| Formula | Case | Functional | Remark | Segregation energy of the interstitial solute to the free surface, referenced to an interstitial site in bulk Ru, most favourable site on either fracture surface (negative favours segregation) [eV] |
|---|---|---|---|---|
| C at the (21-31) twin interface of hcp Ru | solute concentration at the boundary of 1 atom/0.93 nm² | DFT-r2SCAN | not checked against measurements; the host has moments that may be an artifact | -2.00 |